| compound | system | functional | remark | activation energy of the vacancy hop relative to that of Ti itself (difference in barriers minus vacancy binding) [eV] |
|---|---|---|---|---|
| Ag-for-Ti substitution in amorphous Ru50Ti50 | averaged over the different sites | RPBE on r2SCAN geometries | the same calculation in r2SCAN missed its lab check; a learned potential made the glass; only 1 site gave a value; sites were chosen for an easy hop of the host's atom | -0.48 |
| Li-for-Ti substitution in amorphous Ru50Ti50 | averaged over the different sites | PBEsol on r2SCAN geometries | the same calculation in r2SCAN missed its lab check; a learned potential made the glass; only 1 site gave a value; sites were chosen for an easy hop of the host's atom | -0.28 |